Ga2GeIn2O8 (C2/m), -1% biaxial strain parallel to (001) by DFT-PBEsol → energy relative to the unstrained cell 2.269 meV/atom, mean in-plane stress, positive in tension -2.652 GPa
Al3Mg2Rh (R-3m), P = 20 GPa by DFT-PBEsol → volume 14.3 Å³ per atom
CuGaPd2 (P4/mmm), +1.6% equibiaxial strain in (001), other strain components zero by DFT-PBEsol → density of states within about 0.2 eV of the Fermi level 0.191 states/eV per atom, mean Fermi velocity 6.124 10⁵ m/s, energy relative to the unstrained cell 7.933 meV/atom, mean in-plane stress, positive in tension 5.694 GPa
Fe2Pb (P-3m1) by DFT-PBEsol → density of states within about 0.2 eV of the Fermi level 0.957 states/eV per atom, spin polarisation near the Fermi level -57.47 %, largest spin moment on one atom 2.728 μB
Mn3Ga (Pm-3m) by revTPSS → formation energy -0.04 eV per atom
MgSnSi2O7 (C2) by rigid-ion Morse (force field) (remark: without LO-TO splitting) → highest zone-center phonon frequency 1002 cm⁻¹
CdNa2Se3SiTe (Cm), P = 0.5 GPa by SevenNet-l3i5 (machine-learned potential) → bulk modulus 24 GPa
Nb3Sb2 (R-3m) by DFT-r2SCAN → formation energy -0.28 eV per atom
CoMnV6 (Cmmm), P = 2.5 GPa by HISS → calculated band gap 0.00 eV
AsFO (P2_1), -0.5% biaxial strain parallel to (010) by PET-OMAD-S+D3(BJ) (machine-learned potential) → volume 15.3 Å³ per atom
InPt2 (Fm-3m), P = 15 GPa by DFT-r2SCAN → density of states within about 0.2 eV of the Fermi level 0.252 states/eV per atom, mean Fermi velocity 10.77 10⁵ m/s, enthalpy relative to the P63/mmc structure 411.5 meV/atom
AlCoPb (Pnma) by DFT-r2SCAN → volume 17.5 Å³ per atom
Ba2Ag4CuGe3 (P-4m2) by vdW-DF2 (remark: doubtful) → density of states within about 0.2 eV of the Fermi level 0.522 states/eV per atom
ordered Cd0.75Hg0.25S (R3m), +3% equibiaxial strain in (11-20), other strain components zero by DFT-r2SCAN → mean distance to the nearest neighbour 2.598 Å, shortest distance from Hg to its first shell of neighbours 2.615 Å, longest distance from Hg to its first shell of neighbours 2.623 Å
Br2IPbTl (Cmc2_1) by PET-OMat-S (machine-learned potential) → volume 39.0 Å³ per atom
GeSeTe, nanosheet by SevenNet-0 (machine-learned potential) → lowest optical phonon at the zone centre (negative if imaginary) 61.95 cm⁻¹